crystal & space group & system & functional & result \\
\hline
C4H4TlI3N2 & #2 & uniaxial [010] strain of +0.75% & r2SCAN+D3(BJ) & a 7.406 Å; cell parameter along the b axis 9.579 Å; c lattice constant 9.614 Å; D_calc 3.791 g/cm^3; mean nearest-neighbour distance 1.571 Å; shortest N–X distance (X in the first shell) 1.330 Å \\
Zr2TiWSi4 & #6 & - & r²SCAN & a 5.117 Å; cell parameter along the b axis 3.739 Å; c lattice constant 6.663 Å; D_calc 6.863 g/cm^3; mean nearest-neighbour distance 2.525 Å; β (conventional cell) 92.08 degrees \\
MnSn2O2Cl2 & #12 & parallel magnetic moments & rev-vdW-DF2 & a 11.96 Å; cell parameter along the b axis 3.644 Å; c lattice constant 7.759 Å; D_calc 4.705 g/cm^3; mean nearest-neighbour distance 2.255 Å \\
Zr2CrAg & #123 & (001) biaxial strain, ε = -1% & r²SCAN & a 3.191 Å; c lattice constant 7.253 Å; D_calc 7.696 g/cm^3; mean nearest-neighbour distance 2.822 Å; shortest Cr–X distance (X in the first shell) 2.743 Å; d_max from Cr to its first coordination shell 2.743 Å \\
GaAl3N4 & Imm2 & - & r²SCAN & a 3.299 Å; cell parameter along the b axis 8.532 Å; c lattice constant 5.715 Å; D_calc 4.268 g/cm^3; mean nearest-neighbour distance 1.900 Å \\
C16H10ZnN4O2 & #2 & under 4 GPa & HSE06+D3 & a 3.491 Å; cell parameter along the b axis 8.222 Å; c lattice constant 10.18 Å; D_calc 2.096 g/cm^3; mean nearest-neighbour distance 1.194 Å; shortest O–X distance (X in the first shell) 1.289 Å \\
NaGaCl3Br & #8 & - & r²SCAN & a 9.867 Å; cell parameter along the b axis 10.10 Å; c lattice constant 7.209 Å; D_calc 2.579 g/cm^3; mean nearest-neighbour distance 2.319 Å; β (conventional cell) 90.71 degrees \\
Mg8SeTe7 & #25 & - & HSE06 & a 4.529 Å; cell parameter along the b axis 9.061 Å; c lattice constant 12.77 Å; D_calc 3.697 g/cm^3; mean nearest-neighbour distance 2.743 Å; shortest Se–X distance (X in the first shell) 2.613 Å \\